Simulation summary

## bare (10-10) face of AlN, surface Al atom (bonded to 3 N, and to Cl of the adsorbate; level with the adsorbate-free surface's top heavy atom; Al-N 1.79 to 1.90 Å, Al-adsorbate Cl 2.26 Å; one of 2 alike) beside the adsorbed product of the step TiCl4 → TiCl3* + Cl*, coverage 1.08 per nm²
PBEsol ΔSCF on r2SCAN+rVV10 geometries results
remark: its lab check passed, but had no case like this; its calibration, in a metal, may not carry over; the product may have lower forms
Al 2p3/2 binding energy (referenced to the vacuum level of the adsorbate-free surface, calibrated to one measured line): 77.82 eV

## Al(111) (clean surface), surface Al atom (bonded to H and 6 Al; 0.3 Å above the adsorbate-free surface's top heavy atom) beside the adsorbed product of the step H2 → H* + H* (H2 dissociates at a bond to H), coverage 0.91 per nm²
RPBE ΔSCF on r2SCAN+rVV10 geometries results
remark: its lab check passed, but had no case like this; the product may have lower forms
EB(Al 2p3/2) (EF = 0, calibrated to one experimental line): 72.64 eV
ΔEB(Al 2p3/2) relative to the substrate line: 0.00 eV

## amorphous Al2O3 with 7.2 OH per nm², surface Al atom (bonded to 4 O, and to N of the adsorbate; 1.7 Å below the adsorbate-free surface's top heavy atom) beside intact adsorbed SiH2(NEt2)2, coverage 0.45 per nm²
PBEsol ΔSCF on r2SCAN+rVV10 geometries results
remark: its lab check passed, but had no case like this; one small patch, and a learned potential made the glass; the surface is metastable, as it has a lower form; its calibration, in a metal, may not carry over
Al 2p3/2 binding energy (referenced to the vacuum level of the adsorbate-free surface, calibrated to one measured line): 79.49 eV

## clean (010) face of orthorhombic NiSi (Pnma, shortest axis b), Al atom (bonded to 2 C, and to Si of the surface) of intact adsorbed AlHMe2, coverage 0.89 per nm²
r2SCAN ΔSCF on r2SCAN+rVV10 geometries results
remark: its lab check passed, but had no case like this; the thin slab distorts; the surface is metastable, as it has a lower form; partly dissociated, with a bond stretched by over 18%; its calibration, in a metal, may not carry over; at best metastable, as a reacted form is lower
EB(Al 2p3/2) (EF = 0, calibrated to one experimental line): 72.55 eV

## amorphous Si3N4 with 4.3 F and 4.3 NH per nm², Al atom (bonded to 2 C and Cl, and to N of the surface) of intact adsorbed AlMe2Cl, coverage 0.86 per nm²
PBEsol ΔSCF on r2SCAN+rVV10 geometries results
remark: its lab check passed, but had no case like this; one small patch, and a learned potential made the glass; the surface is metastable, as it has a lower form; its calibration, in a metal, may not carry over
Al 2p3/2 binding energy (referenced to the vacuum level of the adsorbate-free surface, calibrated to one measured line): 77.67 eV

## dimer-reconstructed Si0.5Ge0.5(100) bearing OH on Si and H on Ge in all dimers, in an alternating left-right pattern along the row, Al atom (in C2H6Al; bonded to 2 C, and to O of the surface) of reacted AlMe3 (split into C2H7AlO (with OH from the slab, with no bond to the surface) and CH3 (on Si)), coverage 0.82 per nm²
HSE06 ΔSCF on r2SCAN+rVV10 geometries results
remark: its lab check passed, but had no case like this; one random arrangement of the alloy; its calibration, in a metal, may not carry over; other products may be lower
Al 2p3/2 binding energy (referenced to the vacuum level of the adsorbate-free surface, calibrated to one measured line): 77.82 eV

## OH-terminated α-cristobalite SiO2(101) bearing 4.9 single Si–OH groups per square nanometer, Al atom (in C4H10AlO3; bonded to O and C, and to 2 O of the surface) of the adsorbed product of the step O-AlEt2* + O3 → O-AlEt(OOOEt)* (earlier: AlEt3 monomer binds at O-H and loses Et as C2H6), coverage 0.61 per nm²
HSE06 ΔSCF on r2SCAN+rVV10 geometries results
remark: its lab check passed, but had no case like this; its calibration, in a metal, may not carry over; the product may have lower forms
Al 2p3/2 binding energy (referenced to the vacuum level of the adsorbate-free surface, calibrated to one measured line): 79.44 eV

## bixbyite-phase Y2O3(111) after hydroxylation, with 3.1 OH/nm² in bridging positions, Al atom (in C2H6Al; bonded to 2 C, and to 2 O of the surface) of the adsorbed product of the step O-H* + AlMe3 → O-AlMe2* + CH4, coverage 0.52 per nm²
PBEsol ΔSCF on r2SCAN+rVV10 geometries results
remark: its lab check passed, but had no case like this; its calibration, in a metal, may not carry over; the product may have lower forms
Al 2p3/2 binding energy (referenced to the vacuum level of the adsorbate-free surface, calibrated to one measured line): 76.52 eV

## H/Ru(0001) (1 ML, fcc hollow), Al atom (bonded to 3 H and N, and to 3 Ru of the surface) of intact adsorbed AlH3(NMe3), coverage 0.99 per nm²
RPBE ΔSCF on r2SCAN+rVV10 geometries results
remark: its lab check passed, but had no case like this; its calibration, in a metal, may not carry over
EB(Al 2p3/2) (EF = 0, calibrated to one experimental line): 73.16 eV

## bare (110) face of GaAs, Al atom (bonded to 3 C, and to As of the surface) of intact adsorbed AlMe3, coverage 0.74 per nm²
PBEsol ΔSCF on r2SCAN+rVV10 geometries results
remark: its lab check passed, but had no case like this; its calibration, in a metal, may not carry over
Al 2p3/2 binding energy (referenced to the vacuum level of the adsorbate-free surface, calibrated to one measured line): 78.05 eV

## bare Co(0001), Al atom (in AlCl2; bonded to 2 Cl, and to 3 Co of the surface) of the adsorbed product of the step AlCl3 → AlCl2* + Cl*, coverage 1.19 per nm²
PBEsol ΔSCF on r2SCAN+rVV10 geometries results
remark: its lab check passed, but had no case like this; its calibration, in a metal, may not carry over; the product may have lower forms
EB(Al 2p3/2) (EF = 0, calibrated to one experimental line): 73.41 eV